Calculated properties

At the ωB97X-D3(BJ) level, gaseous NiH(SH)(CO)3 (remark: a species has a lower, rearranged form) shows a permanent dipole moment of 2.75 D.

According to RPBE//r2SCAN+rVV10, the etch step (*O)SiF3 + HF(g) → *OH + SiF4(g) (HF breaking the last Si-O back bond, with a neighbouring group of the surface as the proton's relay; once the site has reacted with 2 HF) on hydroxylated α-quartz SiO2(10-10) with 7.6 vicinal silanols nm⁻² (A_cell = 1.31 nm²) (remark: r2SCAN+rVV10 missed its lab check on barriers; a better way to the gas may need less; a higher saddle may lie on the way; other bonds change too; the saddle covers only a later part of the step) has a largest forward energy span between any two states of the reaction profile, including desorption of 1.02 eV.

At the optB88-vdW//rev-vdW-DF2 level, the reaction Rh(C2H4)2(Cp)* + O* → Rh(cyclo[CCHCHCHCH])(C2H4)2* + OH* on Rh(100) (remark: this method puts whole depositions too far uphill; an adsorbate's ring lies on the surface, and has nearly left its metal) shows a reaction energy with each species adsorbed separately of -0.71 eV.

At the r2SCAN molecular dynamics level, one impact of a neutral 50 eV Ar atom on β-Si3N4(0001), bare and reconstructed (θ = 55°, impact parameters 0.82 Å to N at 0.5 Å below the top and 1.53 Å to Si at 1.9 Å below the top, T = 0 K, depth z positive into the slab from the highest host atom, z < 0 above it) (remark: one trajectory, not a mean) shows an E_kin of the slab at 25.9 fs of 0.03 eV, an E_kin of the slab at 30.2 fs of 0.31 eV, an E_kin of the slab at 42.1 fs of 12.91 eV, an E_kin of the slab at 43.4 fs of 14.92 eV, an E_kin of the slab at 56.7 fs of 23.90 eV and an E_kin of the slab at 87.2 fs of 14.84 eV.

At the HSE06 ΔSCF on r2SCAN+rVV10 geometries level, a C atom (bonded to 3 H and C; 1.9 Å above the adsorbate-free surface's top heavy atom) of intact adsorbed ZnEt2 on fluorinated monoclinic HfO2(-111), with 18.3 F per nm² (coverage 0.76 per nm²) (remark: not checked against measurements; the surface is metastable, as it has a lower form; a bond of the surface opens) shows a C 1s core-level shift (CLS) relative to C bonded to 3 H and C in gas-phase ZnEt2 of -0.54 eV.

According to ωB97X-D3(BJ), the post-reaction complex of the abstraction IrCl3 + SiCl3 → IrCl2 + SiCl4 in the gas phase (quartet state) has a relative entropy at 298 K and 1 bar (vs. separated reactants) of -150.9 J/(mol K), a sum of Hirshfeld atomic charges Σq over the fragment from reactant 1 of -0.11 e and a fragment spin population of reactant 1 of 3.00.

According to DD-r2SCAN, N on C's site next to interstitial N in 4H-SiC in P63mc (on the quasi-cubic site of C, net spin 1 μB at charge +1 and 0 μB at charge 0, in a metastable form at charge 0) (remark: it has rearranged away from the named sites; such values missed their lab check) has a Franck–Condon shift dFC in charge state +1, from the geometry of charge state 0 of 1.26 eV, a SHR in charge state +1, from the geometry of charge state 0 of 24, a 1D effective phonon energy ħΩ, charge +1, +1/0 CCD of 50 meV, a Franck–Condon shift dFC in charge state 0, from the geometry of charge state +1 of 1.02 eV, a SHR in charge state 0, from the geometry of charge state +1 of 17 and a 1D effective phonon energy ħΩ, charge 0, +1/0 CCD of 57 meV.

At the PBEsol ΔSCF on HSE06 geometries level, an O atom (bonded to 1 H at 1.00 Å, 1 Ga at 1.81 Å and 1 In at 2.16 Å; bonded to the added H; 3.6 Å into the amorphous InGa3Zn2O8 from the interface) at N on O's site with added H (charge 0; 4.9 Å into the amorphous InGa3Zn2O8 from the interface) in a stack of bilayer of a-HfO2 on top of a-InGa3Zn2O8 (remark: atoms' shifts narrowly missed their lab check; one small model of the interface; includes a wider rearrangement of the stack) shows an EB(O 1s, with defect) − EB(O 1s, same atom without defect) of 0.80 eV, a ΔEB^initial(O 1s) vs. the same atom without the defect of 0.12 eV and a final-state contribution to the O 1s core-level shift relative to the same atom without the defect of 0.68 eV.

According to r2SCAN+rVV10, polar orthorhombic (Pca21) ZrO2 with Ge on 6.25% of the cation sites and Ce on 6.25% of the cation sites (stress-free, one quasi-random Zr28Ge2Ce2O64 cell, single domain, axis 1 the long one and 3 along the polarization as counted from fluorite) (remark: not checked against measurements) has a d33,f of a substrate-clamped film along the c axis of -8.90 pm/V.

According to r2SCAN + harmonic transition-state theory, a Si dangling bond bonded to two Si atoms and one Ge atom near the interface of a HfO2/SiO2 gate stack on strained Si0.5Ge0.5(001), Si0.5Ge0.5 at the in-plane lattice constant of Si (0.6 Å into the Si0.5Ge0.5 from interface 4, the lower (001) face of Si0.5Ge0.5 against SiO2, total charge +1, reaction: Si-H + H in a bond of the channel → bare Si + H2) (remark: one path at one site in one model; a lower spin state wasn't relaxed; only H's modes are counted; no tunnelling; the same calculation in HSE06 missed its lab check) has a factor by which the forward reaction is faster with hydrogen than with deuterium at 125 °C of 2.1, a factor by which the forward reaction is faster with hydrogen than with deuterium at 400 °C of 1.7, a H/D KIE for the reverse step at 125 °C of 2.5 and a H/D KIE for the reverse step at 400 °C of 2.2.

At the DFT-HSE06 level, a pair made of Ca-site Na and the H interstitial in cubic calcium fluoride in Fm-3m, #225 (minimum-energy configuration at every charge state) (remark: not checked against measurements) shows a minimum principal component of the elastic dipole tensor for q = 0 (positive = expansive) of 0.2 eV, a P2 (q = 0), elastic dipole tensor eigenvalue with P1 ≤ P2 ≤ P3 (positive for expansion) of 2.0 eV and a P1 in the 0 charge state (elastic dipole principal values ordered P1 ≥ P2 ≥ P3, positive for dilatation of the crystal) of 5.6 eV.

At the r2SCAN+rVV10 level, initially bare Au(100), after adsorbing 3.0 F per nm² (1.34 nm² cell) (remark: this method missed its lab check on level shifts) shows a surface work function of 6.15 eV and a work function change relative to the unmodified surface of 1.03 eV.

According to DFT-r2SCAN, Cr_Si at the 90° Shockley partial in cubic silicon in Fd-3m, #227 (Burgers vector 1/6⟨112⟩, line along ⟨110⟩, glide plane (111), core structure: glide set, with the double-period reconstruction, one defect per 15.4 Å of line) (remark: this method missed its lab check) has a dislocation binding energy for a Fermi level 0.07 eV above the valence band maximum, positive if attractive of 0.57 eV and a dislocation binding energy for a Fermi level 0.59 eV above the valence band maximum, positive if attractive of 0.95 eV.

At the r2SCAN with semicore states level, a Ga atom (bonded to 4 O at 1.82 to 1.88 Å) (the lower in coupling of 2 such) in amorphous In-Ga-Zn oxide (In:Ga:Zn = 2:1:2) (defect-free, quenched sample 5) (remark: such values missed their lab check; a learned potential made the glass) shows a ⁷¹Ga C_Q of 17.3 MHz.

At the LAK on r2SCAN geometries level, an O atom (bonded to 4 Zn at 1.93 to 2.07 Å) in amorphous In-Ga-Zn oxide (In:Ga:Zn = 1:3:6) (defect-free, quenched sample 8) (remark: such values missed their lab check; a learned potential made the glass) shows a nuclear quadrupole coupling constant C_Q of ¹⁷O of 1.03 MHz.

At the PBEsol on HSE06 geometries level, a pair made of Ga-site Hf and Ga-site Zn in beta-gallium(III) oxide (charge +1, spin 1/2, on the Ga site with 4 O at a mean 1.84 Å and the Ga site with 6 O at a mean 2.00 Å, about C1 symmetry, nucleus: Ga with 4 O at 1.82 to 1.87 Å, 3.19 Å from the atom with the most spin) (remark: the sign means little, as η is near 1) shows a ⁶⁹Ga quadrupole coupling constant of 18.6 MHz.